low-density amorphous InGaZnO$_{4}$ (4.75 g/cm³), O atom (bonded to 1 In and 2 Zn; 2.81 Å from the defect) at an O vacancy holding one H (charge -1; as H on metal; the missing O was bonded to 2 Ga and 1 Zn; nearest metals Zn at 1.7 Å, Ga at 1.7 Å, Ga at 2.9 Å, Ga at 3.5 Å and In at 3.8 Å) | r2SCAN (remark: not checked against measurements; a learned potential made the glass; metals trap two of the electrons, and in HSE06 such forms are almost never as stable as charge +1; without the cell's charged background, about 0.2 eV higher per unit of positive charge; with the core hole its sign may differ) | initial-state O 1s binding-energy shift (relative to its element's mean in the defect-free film) -0.34 eV | initial-state O 1s binding-energy shift (relative to the same atom without the defect) -0.07 eV